Calculated properties

TaHf₆ (I4/mmm); DFT (LDA) (remark: doubtful: it includes the strain energy of another functional's geometry); formation energy 0.16 eV per atom
ZrTiSe₂Te₂ (P3̄m1); OFR2 (remark: doubtful: it includes the strain energy of another functional's geometry); formation energy -1.06 eV per atom
Pb₂Cd₂HgSe₅ (Cm); OFR2 (remark: doubtful: it includes the strain energy of another functional's geometry); formation energy -0.44 eV per atom
MgHg₂Zn₃Te₆ (Pmm2); SCAN+rVV10 (remark: doubtful: it includes the strain energy of another functional's geometry); formation energy -0.41 eV per atom
CuHg₂GaSe₃S (Cc); DFT-r2SCAN; formation energy -0.41 eV per atom
Ba3ZnN2O (P4/mmm); DFT-PBEsol; formation energy -1.11 eV per atom
ZrCuSi (P63/mmc); OFR2; formation energy -0.65 eV per atom
Cd₂Al₂Te₄Se (P3̄m1); r2SCAN+D3(BJ); formation energy -0.49 eV per atom
In2SbAsS6Se2 (P1); DFT (LDA) (remark: doubtful: it includes the strain energy of another functional's geometry); formation energy -0.21 eV per atom
Hf₄AlC₂As (P6̄m2); DFT-r2SCAN; formation energy -0.97 eV per atom
Pb₂MnWO₆ (C2/m); WC (remark: doubtful: it includes the strain energy of another functional's geometry); formation energy -1.75 eV per atom
anatase-type ZrO₂ (I4₁/amd); DFT-r2SCAN (remark: doubtful: it includes the strain energy of another functional's geometry); formation energy -3.72 eV per atom; vs experiment: ZrO2 (phase not stated): formation enthalpy -1100.6 kJ/mol, or -3.8023 eV/atom (298 K)
Si₄CSn₃ (Pmm2); PET-MAD-S 1.6 (machine-learned potential); formation energy 0.40 eV per atom
Ni₆Se (R3̄m); DFT (LDA) (remark: doubtful: it includes the strain energy of another functional's geometry); formation energy 0.12 eV per atom
Cu₅Al₄ (I4/mmm); mBEEF (remark: doubtful: it includes the strain energy of another functional's geometry); formation energy -0.22 eV per atom
Ag₄Tl₄S₆TeSe (P1); DFT-r2SCAN; formation energy -0.21 eV per atom